According to the learned potential PET-MAD, at its own relaxed structure and not DFT's, Sr2CuSn3 [Pmmn] has a MLIP-relaxed volume of 28.56 Å^3/atom, a MLIP formation energy (MLIP-relaxed structures) of -0.573 eV atom⁻¹ and a ΔE_MLIP vs. competing phases (all phases MLIP-relaxed) of 11 meV/atom.

According to the learned potential PET-OMATPES, at its own relaxed structure and not DFT's, Li2CeCu2Ge2 [R-3m] has a MLIP-relaxed volume of 17.13 Å^3/atom, a MLIP formation energy (MLIP-relaxed structures) of -0.483 eV atom⁻¹ and a ΔE_MLIP vs. competing phases (all phases MLIP-relaxed) of 20 meV/atom.

According to the learned potential PET-MAD, at its own relaxed structure and not DFT's, InNH2 [Pmn21] has a MLIP-relaxed volume of 13.33 Å^3/atom, a MLIP formation energy (MLIP-relaxed structures) of -0.076 eV atom⁻¹ and a ΔE_MLIP vs. competing phases (all phases MLIP-relaxed) of 167 meV/atom.

At the the learned potential PET-OMATPES, at its own relaxed structure and not DFT's level, Ni3Pd3Sn2As [P-62m] shows a MLIP-relaxed volume of 15.01 Å^3/atom, a MLIP formation energy (MLIP-relaxed structures) of -0.318 eV atom⁻¹ and a ΔE_MLIP vs. competing phases (all phases MLIP-relaxed) of 51 meV/atom.

According to the learned potential PET-OMat, at its own relaxed structure and not DFT's, NdRe7Si2 [P2/m] has a MLIP-relaxed volume of 17.66 Å^3/atom, a MLIP formation energy (MLIP-relaxed structures) of 0.090 eV atom⁻¹ and a ΔE_MLIP vs. competing phases (all phases MLIP-relaxed) of 399 meV/atom.

At the the learned potential PET-MAD, at its own relaxed structure and not DFT's level, La5MgAl2 [Amm2] shows a MLIP-relaxed volume of 29.54 Å^3/atom, a MLIP formation energy (MLIP-relaxed structures) of -0.263 eV atom⁻¹ and a ΔE_MLIP vs. competing phases (all phases MLIP-relaxed) of 27 meV/atom.

At the the learned potential PET-MAD, at its own relaxed structure and not DFT's level, Zr4C3Se [R-3m] shows a MLIP-relaxed volume of 14.82 Å^3/atom, a MLIP formation energy (MLIP-relaxed structures) of -1.190 eV atom⁻¹ and a ΔE_MLIP vs. competing phases (all phases MLIP-relaxed) of 10 meV/atom.

According to the learned potential PET-MAD, at its own relaxed structure and not DFT's, Sr3Cu2Sb4I2 [I4/mmm] has a MLIP-relaxed volume of 29.08 Å^3/atom, a MLIP formation energy (MLIP-relaxed structures) of -0.943 eV atom⁻¹ and a ΔE_MLIP vs. competing phases (all phases MLIP-relaxed) of 68 meV/atom.

According to the learned potential PET-MAD, at its own relaxed structure and not DFT's, Li4Pt3Te [P-62m] has a MLIP-relaxed volume of 17.52 Å^3/atom, a MLIP formation energy (MLIP-relaxed structures) of -0.667 eV atom⁻¹ and a ΔE_MLIP vs. competing phases (all phases MLIP-relaxed) of 157 meV/atom.

At the the learned potential PET-MAD, at its own relaxed structure and not DFT's level, Zr2AlN [P63/mmc] shows a MLIP-relaxed volume of 16.42 Å^3/atom, a MLIP formation energy (MLIP-relaxed structures) of -1.202 eV atom⁻¹ and a ΔE_MLIP vs. competing phases (all phases MLIP-relaxed) of 79 meV/atom.

At the the learned potential PET-MAD, at its own relaxed structure and not DFT's level, SrRh2P2 [I4/mmm] shows a MLIP-relaxed volume of 18.79 Å^3/atom, a MLIP formation energy (MLIP-relaxed structures) of -1.060 eV atom⁻¹ and a ΔE_MLIP vs. competing phases (all phases MLIP-relaxed) of 40 meV/atom.

According to the learned potential PET-MAD, at its own relaxed structure and not DFT's, Li3BaPd [I4/mmm] has a MLIP-relaxed volume of 23.63 Å^3/atom, a MLIP formation energy (MLIP-relaxed structures) of -0.257 eV atom⁻¹ and a ΔE_MLIP vs. competing phases (all phases MLIP-relaxed) of 1 meV/atom.

At the the learned potential PET-MAD, at its own relaxed structure and not DFT's level, Th3Si3CH2 [P-62m] shows a MLIP-relaxed volume of 18.24 Å^3/atom, a MLIP formation energy (MLIP-relaxed structures) of -0.425 eV atom⁻¹ and a ΔE_MLIP vs. competing phases (all phases MLIP-relaxed) of 267 meV/atom.

At the the learned potential PET-MAD, at its own relaxed structure and not DFT's level, ZrAsTe [P4/nmm] shows a MLIP-relaxed volume of 24.28 Å^3/atom, a MLIP formation energy (MLIP-relaxed structures) of -0.988 eV atom⁻¹ and a ΔE_MLIP vs. competing phases (all phases MLIP-relaxed) of 43 meV/atom.

At the the learned potential PET-MAD, at its own relaxed structure and not DFT's level, WIrBeB [Amm2] shows a MLIP-relaxed volume of 10.57 Å^3/atom, a MLIP formation energy (MLIP-relaxed structures) of -0.261 eV atom⁻¹ and a ΔE_MLIP vs. competing phases (all phases MLIP-relaxed) of 226 meV/atom.

According to the learned potential PET-MAD, at its own relaxed structure and not DFT's, SrY8Pt [P-6m2] has a MLIP-relaxed volume of 33.32 Å^3/atom, a MLIP formation energy (MLIP-relaxed structures) of -0.171 eV atom⁻¹ and a ΔE_MLIP vs. competing phases (all phases MLIP-relaxed) of 136 meV/atom.

At the the learned potential PET-OMATPES, at its own relaxed structure and not DFT's level, Ca4CrRh6Ge6 [Im-3m] shows a MLIP-relaxed volume of 17.86 Å^3/atom, a MLIP formation energy (MLIP-relaxed structures) of -0.728 eV atom⁻¹ and a ΔE_MLIP vs. competing phases (all phases MLIP-relaxed) of 75 meV/atom.

At the the learned potential PET-MAD, at its own relaxed structure and not DFT's level, BaTc3As3 [P63/m] shows a MLIP-relaxed volume of 21.97 Å^3/atom, a MLIP formation energy (MLIP-relaxed structures) of -0.640 eV atom⁻¹ and a ΔE_MLIP vs. competing phases (all phases MLIP-relaxed) of -93 meV/atom.

According to the learned potential PET-MAD, at its own relaxed structure and not DFT's, Li2OsGe [F-43m] has a MLIP-relaxed volume of 12.80 Å^3/atom, a MLIP formation energy (MLIP-relaxed structures) of -0.062 eV atom⁻¹ and a ΔE_MLIP vs. competing phases (all phases MLIP-relaxed) of 219 meV/atom.

According to the learned potential PET-MAD, at its own relaxed structure and not DFT's, LiTh3Si5 [P-62m] has a MLIP-relaxed volume of 19.94 Å^3/atom, a MLIP formation energy (MLIP-relaxed structures) of -0.496 eV atom⁻¹ and a ΔE_MLIP vs. competing phases (all phases MLIP-relaxed) of 152 meV/atom.

At the the learned potential PET-MAD, at its own relaxed structure and not DFT's level, Ti4WSb [P4/mmm] shows a MLIP-relaxed volume of 17.19 Å^3/atom, a MLIP formation energy (MLIP-relaxed structures) of -0.184 eV atom⁻¹ and a ΔE_MLIP vs. competing phases (all phases MLIP-relaxed) of 156 meV/atom.

At the the learned potential PET-OMATPES, at its own relaxed structure and not DFT's level, Li2CeNi2As2 [R-3m] shows a MLIP-relaxed volume of 16.24 Å^3/atom, a MLIP formation energy (MLIP-relaxed structures) of -0.833 eV atom⁻¹ and a ΔE_MLIP vs. competing phases (all phases MLIP-relaxed) of 45 meV/atom.

At the the learned potential PET-MAD, at its own relaxed structure and not DFT's level, NbAsS [Immm] shows a MLIP-relaxed volume of 17.64 Å^3/atom, a MLIP formation energy (MLIP-relaxed structures) of -0.866 eV atom⁻¹ and a ΔE_MLIP vs. competing phases (all phases MLIP-relaxed) of 68 meV/atom.

At the the learned potential PET-MAD, at its own relaxed structure and not DFT's level, Ti2NbIn [P4/mmm] shows a MLIP-relaxed volume of 18.21 Å^3/atom, a MLIP formation energy (MLIP-relaxed structures) of -0.169 eV atom⁻¹ and a ΔE_MLIP vs. competing phases (all phases MLIP-relaxed) of 20 meV/atom.